Computed values

## trigonal K2Lu2MnO5 (space group #156)
DFT (r2SCAN) results
density ρ: 6.34 g/cm^3
signed distance to the hull of all other phases (positive above): 5 meV/atom
cohesive energy: 5.57 eV/atom